Al₂BaGe₂La [P-3m1, no. 164], mercury substitutional on aluminum, 1 in 8; DFT-PBEsol (remark: doubtful); substitution energy 0.00 eV
Ir₂La₅Zn₅ [C2/m, no. 12]; DFT (r2SCAN); lattice constant a 15.79 Å; lattice constant b 4.445 Å; lattice constant c 11.40 Å; density 7.820 g/cm³; mean distance to the nearest neighbour 2.766 Å; β of the conventional cell 131.7 °
I₆PdRb₂ [I4/m, no. 87], (101) surface plane, 6.3 Å film; hybrid DFT (HSE06); surface energy 0.05 J/m2
Ga₅SnTi₄ [P4/m, no. 83]; r²SCAN+SOC; density of states within about 0.4 eV of the Fermi level 0.482 states/eV per atom
Cl₆OSr₄ [P6₃mc, no. 186]; DFT (LDA); computed widest gap near the Fermi level 4.597 eV; computed gap between filled and empty levels 4.597 eV
La2PtPd [R-3m], (11-20) surface, 8.4 Å film; HISS; work function 3.25 eV
Ca₃MoO₆ [R-3, no. 148], vanadium substitutional on molybdenum (site 2 of 2), 1 in 4; r²SCAN+rVV10; computed widest gap near the Fermi level 2.407 eV; computed gap between filled and empty levels 0.165 eV
H₃I₃N₂ [P2₁/m, no. 11], germanium substitutional on nitrogen (4-fold site), 1 in 8; HSE06+D3(BJ) (remark: doubtful: it includes the strain energy of another functional's geometry); substitution energy -2.39 eV
Au2In [I4/mcm], (101) surface, 9.1 Å film; DFT (LDA); computed band gap 0.00 eV
CuGeP₂, (110) film, about 8 Å thick (on the ordered crystal's own axes); DFT-PBEsol; density of states within about 0.2 eV of the Fermi level 0.331 states/eV per atom
Pt₅S₄Se₅Te [P3m1, no. 156], indium substitutional on platinum (site 3 of 5), 1 in 15; r²SCAN+D3(BJ); lattice constant a 3.699 Å; lattice constant c 25.82 Å; mean distance from the doped site to its 6 nearest neighbours 2.684 Å; change in volume per atom -0.047 %
Pd3Hg4 [Immm]; DFT-PBEsol; volume 17.8 Å³/atom
AuIn₂Pd₂, (100) film, about 11 Å thick (on the ordered crystal's own axes), with Sb for the outermost In; DFT-PBEsol; mean distance to the nearest neighbour 2.712 Å; height between the outermost atoms 9.619 Å; distance from a replaced site to the nearest atom of the rest of the film 2.730 Å
In₂Ir [Fm-3m, no. 225], (110) surface plane, 6.7 Å film; optB88-vdW (remark: doubtful); density of states within about 0.2 eV of the Fermi level 0.500 states/eV per atom
Cs₂FrNbO₄ [I-42m, no. 121]; hybrid DFT (HSE06); computed band gap 4.62 eV
β-Ge₂Mo, scandium substitutional on germanium, 1 in 18; DFT (r2SCAN); density of states within about 0.4 eV of the Fermi level 0.280 states/eV per atom
Br₂Cl₄NbRb₂ [I4/mmm, no. 139]; SG4; energy of formation -1.51 eV/atom
In₅Rh₂ [C2/m, no. 12]; DFT (LDA); density of states within about 0.2 eV of the Fermi level 0.319 states/eV per atom
ZrTiPd [P4/nmm], (100) surface, 7.9 Å film; DFT (r2SCAN); mean distance to the nearest neighbour 2.716 Å; distance between the film's outermost nuclei 6.271 Å; shortest distance between two atoms 2.580 Å
BaCa₃Pd, (10-10) film, about 14 Å thick (on the ordered crystal's own axes), with Sr for the outermost Ba; HISS; work function 2.75 eV
Ta2MoAlN2 [P4/nmm]; hybrid DFT (HSE06); density of states within about 0.4 eV of the Fermi level 0.235 states/eV per atom
GePd₅PtSi₂ [Amm2, no. 38], (010) surface plane, 16.7 Å film; HSE12s; density of states within about 0.2 eV of the Fermi level 0.162 states/eV per atom
Al₄CO₄ [Cmc2₁, no. 36], (110) surface plane, 9.6 Å film; DFT (r2SCAN); computed smallest direct gap 0.345 eV
BiC₂GaSc₄ [P-6m2, no. 187], neutral scandium vacancy (site 1 of 2), 32-atom cell, from the pure elements; MS-B86bl (remark: doubtful: it includes the strain energy of another functional's geometry); defect formation energy 4.77 eV
AtLaNiO₆ [P312, no. 149], neutral native astatine interstitial, 27-atom cell; DFT (r2SCAN) (remark: doubtful); net spin moment of the cell 1 μB; largest spin moment on one atom 0.438 μB
Ga₆HfTi₅ [Immm, no. 71]; SevenNet-0 (machine-learned potential); energy of formation -0.52 eV/atom
Ba2LaTaO6 [R-3], Ce substituting for Ba, 25% Ce; HISS; computed gap between filled and empty levels 0.648 eV; net spin moment of the cell 2 μB; largest spin moment on one atom 1.013 μB
Mo₂S₆Se₄W₃ [Cm, no. 8], sheet, 1 layer; rev-vdW-DF2; computed smallest direct gap 1.659 eV
inverse Heusler CoFe₂Si [F-43m, no. 216]; hybrid DFT (HSE06); largest spin moment on one atom 3.011 μB
Al₅P₂Sb₃ [Imm2, no. 44], neutral antimony vacancy (site 1 of 2), 30-atom cell; r²SCAN+rVV10; computed widest gap near the Fermi level 0.213 eV; computed gap between filled and empty levels 0.213 eV
CoHf₂Ni₆ [C2/m, no. 12]; PET-OMat-S (machine-learned potential); bulk modulus 189 GPa
Cu₃In₂PdZr₂ [P-4m2, no. 115], tin substitutional on indium, 1 in 8; HSEsol; density of states within about 0.4 eV of the Fermi level 0.214 states/eV per atom